Simulation summary

r2SCAN+rVV10 predicts that a zero-bias MIM junction of FE Hf₀.₅Zr₀.₅O₂(111) (Pca2_1) with Ru(0001) on both sides (6 cation planes thick, ordered alloy, hcp Ru strained to fit the film, abrupt single-domain model, polarization counted from cubic fluorite, with 1/2 O removed and 1/2 F added for each outermost cation at its top interface, at the bottom electrode) (remark: this method missed its lab check; includes any change in the interface's bonding) has a change in the interfacial barrier EC − EF on ferroelectric switching (P away from minus toward the electrode) of -0.27 eV, a change in electron barrier height on polarisation reversal (away from the electrode minus towards it, rescaled to a thick film) of -0.24 eV and an effective screening length of the metal–ferroelectric interface of -0.033 Å. DFT-r2SCAN predicts that an O atom (bonded to 2 In, 1 Ga and 1 Zn; 3.84 Å from the defect) at interstitial H (charge +1; as a hydroxyl; nearest metals Zn at 2.5 Å, Zn at 2.6 Å, In at 2.8 Å, Zn at 2.9 Å and Zn at 3.0 Å) in amorphous In-Ga-Zn oxide (In:Ga:Zn = 2:1:2) (remark: such values missed their lab check; a learned potential made the glass) has a ¹⁷O quadrupolar coupling constant C_Q of -2.00 MHz and a quadrupole asymmetry parameter η of 0.88. r2SCAN molecular dynamics predicts that the recoil ejection of O from the surface of bare monoclinic ZrO2(-111) (kick along the outward normal to the O atom, which has 2 O-Zr bonds to the surface and is outermost, 1.33 nm² cell at 0 K, one trajectory after a recoil of 10.6 eV) has a restoring force on O at 56.7 fs of 0.52 eV/Å and a restoring force on O at 69.41 fs of 0.31 eV/Å. DFT-r2SCAN predicts that a Hf atom (bonded to 5 O at 2.09 to 2.20 Å and 1 B at 2.36 Å; bonded to the added B; 2.7 Å into the orthorhombic Hf0.5Zr0.5O2 from the electrode's outer plane that the polarization points towards) at interstitial B (1.6 Å into the orthorhombic Hf0.5Zr0.5O2 from the electrode's outer plane that the polarization points towards) in a stack of orthorhombic Hf0.5Zr0.5O2 between TiN(111) electrodes with 5.6 more O per nm² (remark: one small model of the interface; the oxide has a head-to-head domain wall; includes a wider rearrangement of the stack; atoms move off their sites) has a ground-state atoms-in-molecules (AIM) charge on Hf of 2.37 e and a change in the atom's electron count on creating its core hole, for bands within about 1 eV of the Fermi level of 0.64. r2SCAN+rVV10 predicts that a (110)-cut slab of alpha-PbO₂-type SnO₂ (Pbcn) with 3 cationic layers and vacuum on both sides (indexing cell: 4.7 × 5.7 × 5.2 Å, adsorbates: none) (remark: not checked against measurements) has an out-of-plane distance between metal-ion layers 1 and 2, numbered from each free surface and averaged over the two of 3.612 Å. rev-vdW-DF2 gives the reaction Al(iPr-amd)Cl* → AlCl* + iPr-amd* on Al/Co-terminated CoAl(110) (iPr-amd: N,N'-diisopropylacetamidinate) a length of the breaking Al-N bond in the transition state of 2.63 Å, a rigid-slab imaginary frequency at the first-order saddle point, given as a positive number of 147 cm^-1, a net Bader charge of the adsorbate at the transition state of 0.00 e and a ZPE correction to Ea,fwd of -0.04 eV. r2SCAN+rVV10 gives amorphous InGaZnO₄ bearing 6.9 OH per nm², with adsorbed O₃ (not dissociated, surface concentration 0.86E14 cm-2) (remark: one small patch, and a learned potential made the glass; the surface is metastable, as it has a lower form; a bond of the surface opens) an adsorbate net charge from Bader analysis of -0.71 e and an E_vac(after adsorption) − E_vac(before adsorption) of 0.54 eV. LDA on r2SCAN+rVV10 geometries predicts that 180° domain wall on (010) in ferroelectric orthorhombic Pca2_1 HfO₂ with N substituted for O at the wall (with the tetragonal pattern kept and the polar layers in register, at -1% biaxial strain across the polar axis, charge -1, defect at (0.25, 0.25, 0.25) of the non-polar parent's cell, 4-fold O site, one defect per 53 Å² of wall, wall moving with oxygen staying in its cation tetrahedron) (remark: not checked against measurements; uncorrected for its images' field, which can attract the wall) has a domain-wall step barrier through the defect, easier direction of 0.162 eV, a migration barrier for the domain-wall step through the defect, harder direction of 0.399 eV, an overall barrier to wall passage through the defect, lower-barrier direction of 0.401 eV and an overall barrier to wall passage through the defect, higher-barrier direction of 0.404 eV. r2SCAN on HSE06 geometries predicts that a Mg_Hf center in monoclinic HfO₂ (P2₁/c) (charge -1, spin 1/2, about C1 symmetry, nucleus: Hf with 7 O at 2.03 to 2.22 Å, 2.16 Å from the atom with the most spin) (remark: this charge is never the stable one) has a Voronoi spin population of the atom of -0.013 electrons. r2SCAN+rVV10 gives InMe3 adsorbed on fluorinated bixbyite In2O3(111), with 3.4 bridging F per nm² (not dissociated, surface concentration 0.56E14 cm-2) (remark: partly dissociated, with a bond stretched by over 18%; at best metastable, as a reacted form is lower in r2SCAN+rVV10; a bond of the surface opens) a length of the shortest adsorbate-to-surface C-In bond of 2.24 Å, a length of the shortest adsorbate-to-surface In-F bond of 2.13 Å and a largest Δd(In-C) on adsorption of 0.540 Å. DFT-HSE06 predicts that a Si atom (bonded to 4 O at 1.61 to 1.62 Å; 5.8 Å into the amorphous SiO2 from the interface) in a stack of Si(001) with an overlayer of SiO₂ (model 3) (remark: one small model of the interface) has an IAO-derived net atomic charge q(Si) in the ground state of 1.85 e. ωB97X-D3(BJ) predicts that gaseous Mo(CO)4(N2)⁻ (doublet, anion of: tetracarbonyl(dinitrogen)molybdenum) has a net atomic charge of molybdenum in the Hirshfeld scheme of 0.11 e, a lowest net charge of one carbonyl ligand from Hirshfeld population analysis of -0.28 e, a maximum Hirshfeld partial charge among the CO ligands of -0.24 e, a Hirshfeld charge on the dinitrogen ligand of -0.11 e, a Hirshfeld spin density on Mo of 0.37 and a lowest integrated Hirshfeld spin density on a single carbonyl ligand of -0.03.